At the DFT-PBEsol level, the band of the C-O stretch of CO bonded to Mo (the higher in wavenumber of 2 such; one mode per cell) at the reacting site after the step Mo(CO)6 → Mo(CO)5* + CO on α-cristobalite SiO2(101) with 4.9 single silanols per nm² (1.6 nm² cell) (remark: not checked against measurements; the product may have lower forms) shows an infrared band strength per cell for out-of-plane polarisation of 70 km/mol.
At the rev-vdW-DF2 level, the band of the rock of SiH2 bonded to Ge and Si (mixed with the rock of SiH3 bonded to Si; motion of the slab's own bonds; one mode per cell) at the reacting site after the step Si2H6(g) → Si2H5* + H* (at the two atoms of one dimer (bare Si and bare Ge)) on Si(001)-2×1 with adsorbed H on all spectator sites (computational cell 2.4 nm² in area) (remark: not checked against measurements; the product may have lower forms; less sure, as it couples to atoms that were held) shows an infrared band strength per cell for out-of-plane polarisation of 2.4 km/mol.
At the DFT-PBEsol level, the band of the O-H stretch of hydrogen-bonded OH bonded to two Hf (the lower in wavenumber of 2 such; one mode per cell) at the reacting site after the step O-H* + WF6 → O-WF5* + HF on hydroxylated (-111) surface of monoclinic HfO2 with 2.3 terminal OH/nm² and 2.3 bridging OH/nm² (computational cell 1.3 nm² in area) (remark: not checked against measurements; the product may have lower forms) shows an infrared band strength per cell for out-of-plane polarisation of 30 km/mol.
According to r²SCAN+rVV10, the band of the scissor of NH2 bonded to two Si (one mode per cell) at the reacting site after the step N-MoCl4* + NH3 → N-MoCl3(NH2)* + HCl (earlier: MoCl5 binds at N-H and loses Cl as HCl; one surface proton had also moved) on β-Si3N4(0001) with 6.0 NH2 and 6.0 NH per nm² (1.5 nm² cell) (remark: not checked against measurements; the product may have lower forms) has an infrared band strength per cell for out-of-plane polarisation of 24 km/mol.
According to DFT-PBEsol, the band of the bend of GeH bonded to three Ge (the lower in wavenumber of 2 such; one mode per cell) at the reacting site after the step O-H* + Hf(NMe2)4 → O-Hf(NMe2)3* + HNMe2 on Ge(100)-(2×1), with one OH and one H on each dimer, and every OH on the same side of the row (1.3 nm² cell) (remark: not checked against measurements; the product may have lower forms) has an infrared band strength per cell for out-of-plane polarisation of 1.1 km/mol.